DFT results

Rb2CaMnCl6 (No. 225) by HSE06 hybrid DFT => maximum magnitude of the atomic-sphere moment μ(Mn) 4.48 μ_B
Na2OsO5 (No. 9) by r2SCAN meta-GGA => me* at 5° from the (100) plane normal 3.1 m0, electron mass parallel to the b-axis 4.8 m0, electron effective mass in a direction tilted 5 degrees from the c axis 25 m0
La6Sn2CO (No. 225) by r2SCAN meta-GGA => La-site Vzz -23.0 ×10²¹ V/m², η of the EFG at La 0.00, magnitude of CQ(La) 115 MHz, highest nuclear quadrupole resonance frequency of lanthanum 24.5 MHz, Sn-site Vzz 0.00 ×10²¹ V/m², C-site Vzz 0.00 ×10²¹ V/m²
Ca2CdCl6 (No. 12) by r²SCAN+rVV10 shifted to the HSE06 gap => refractive index at 589 nm in a direction 30° from the a axis 1.72, n(589 nm) at 40° from c 1.76, refractive index for 589 nm light polarised parallel to the b-axis 1.77
La3AuAl3Ge2 (No. 189) by r2SCAN meta-GGA => σ_abs/V for a small spherical nanoparticle in water at λ = 400–700 nm 12 μm²/μm³, σ_abs/V for a small spherical nanoparticle in water at λ = 700–1350 nm 3.8 μm²/μm³
BiCuPdTe3 (No. 19) by r²SCAN+rVV10 => Bi-site Vzz 18.1 ×10²¹ V/m², η of the EFG at Bi 0.94, magnitude of CQ(Bi) 184 MHz, highest nuclear quadrupole resonance frequency of bismuth 28.4 MHz, Cu-site Vzz 2.35 ×10²¹ V/m², η of the EFG at Cu 0.19
Sr8Ni3N8 (No. 12) by r2SCAN meta-GGA => volume 18.6 Å³ per atom
Nb4MnSi3 (No. 140) by r2SCAN meta-GGA => volume 15.3 Å³ per atom
LiTl2MnF6 (No. 139) by r²SCAN+U => ⟨μ_spin(Mn)⟩ including induced moments 4 μ_B
Ba2AuGe (No. 63) by r2SCAN meta-GGA => interband ε2 at 0.5 eV 8.1, interband ε2 at 0.75 eV 20, interband ε2 at 1 eV 19, interband ε2 at 1.25 eV 20, interband ε2 at 1.5 eV 12, interband ε2 at 2 eV 8.3
Bi4MnFe3O12 (No. 1) by r²SCAN+U => hole mass 29° off [1−1−1] 2.9 m0, hole mass 18° off [1−11] 8.4 m0, hole mass 19° off [11−1] 20 m0
Ni2Au3Zn4 (No. 12) by r2SCAN meta-GGA => bulk modulus B0 148 GPa
LaCuAsF (No. 129) by r2SCAN meta-GGA => ωp 0.55 eV, rms band velocity at the Fermi level 2.37 ×10⁵ m/s, resistivity–mean free path product (ρλ) 418 ×10⁻¹⁶ Ω m², minimum plasma energy ħω_p 0.22 eV, largest principal plasma frequency 0.66 eV, resistivity scaling figure of merit ρλ for the best axis 302 ×10⁻¹⁶ Ω m²
SrBiO3 (R-3) by HSE06 hybrid DFT => calculated energy band gap 1.32 eV
RbHIF7 (No. 2) by r2SCAN meta-GGA => electron effective mass along an axis tilted 10 degrees from [1−1−1] 5.2 m0, electron effective mass along an axis tilted 25 degrees from [101] 8.8 m0, electron effective mass along an axis tilted 12 degrees from [110] 11 m0
Y6Se2S3 (No. 166) by r2SCAN meta-GGA => magnetic moment per atom 0.10 Bohr magnetons per atom
SrIr4Si2 (No. 136) by r2SCAN meta-GGA => worst-axis ρ0λ 26.8 ×10⁻¹⁶ Ω m²
GdNb2O6 (P-1) by r2SCAN meta-GGA => avg. Bader charge (Gd) 2.24 e, avg. Bader charge (Nb) 2.65 e, avg. Bader charge (O) -1.26 e
Cu2MgAlS4 (No. 121) by HSE06 hybrid DFT => calculated band gap in one spin channel 3.70 eV
Tl2Ti2O5 (No. 12) by r²SCAN shifted to the HSE06 gap => long-wavelength limit of the optical refractive index n∞ 2.27, ε∞ 5.14, refractive index at a wavelength of 589 nm 2.37, Δn(λ → ∞) 0.205, birefringence at 589 nm 0.225, constringence 16
CsMoSbO6 (No. 46) by r2SCAN meta-GGA => average Bader volume of Cs 35.4 Å^3, average Bader volume of Mo 8.7 Å^3, average Bader volume of Sb 8.7 Å^3, average Bader volume of O 14.3 Å^3
Ba6AgP2 (No. 162) by r²SCAN+rVV10 => Ag magnetic moment -0.05 μ_B
Ba2CrSbO6 (No. 225) by r²SCAN+U => bulk-to-shear modulus ratio 1.46, longitudinal wave velocity 6.71 km/s, transverse sound velocity 4.02 km/s, average elastic wave velocity vm 4.44 km/s, θD 561 K, minimum lattice thermal conductivity 1.5 W m-1 K-1
NiPt3B2 (No. 6) by r2SCAN meta-GGA => unscreened plasma energy of the conduction electrons 5.24 eV, smallest principal Drude plasma energy ħω_p 4.43 eV, lowest bulk plasmon energy 23.05 eV, solar absorptance of an opaque sample 47 %, luminous transmittance of a 10 nm thick film 28 %, spectral extent of optical hyperbolicity 0.00 eV
Ag5Ga3 (No. 25) by r2SCAN meta-GGA => n(Ag 4d) per atom summed over filled states 9.8, occupied Ag 4d band centre relative to EF -5.12 eV, n(Ga 4s) per atom summed over filled states 1.3, occupied Ga 4s band centre relative to EF -6.04 eV, n(Ga 4p) per atom summed over filled states 2.2, occupied Ga 4p band centre relative to EF -4.14 eV
MgMoB4 (No. 71) by r2SCAN meta-GGA => Re(ε) at 633 nm -1.2, imaginary part of the relative permittivity at 633 nm 11
ScMg14Ag (No. 123) by r2SCAN meta-GGA => unscreened plasma energy of the conduction electrons 4.19 eV, smallest principal Drude plasma energy ħω_p 4.10 eV, lowest bulk plasmon energy 11.00 eV, −Re(ε)/Im(ε) at a wavelength of 633 nm 1.6, solar absorptance of an opaque sample 17 %, luminous transmittance of a 10 nm thick film 21 %
LaIrPtGe2 (No. 129) by r2SCAN meta-GGA => position of the reflectivity dip 600 nm, reflectance at the local minimum of the reflection spectrum 43 %
Ca2YSnO (No. 123) by r2SCAN meta-GGA => worst-axis ρ0λ 21.5 ×10⁻¹⁶ Ω m²
C10H16FeN6O2 (Cc) by HSE06 hybrid DFT => calculated lowest direct bandgap 3.55 eV, calculated Eg (with SOC) 3.55 eV
Sm2GeB2O8 (No. 60) by r2SCAN meta-GGA => avg. Bader charge (Sm) 2.28 e, avg. Bader charge (Ge) 2.47 e, avg. Bader charge (B) 2.42 e, avg. Bader charge (O) -1.48 e
PtSnSi (No. 166) by r2SCAN meta-GGA => formation enthalpy -0.43 eV per atom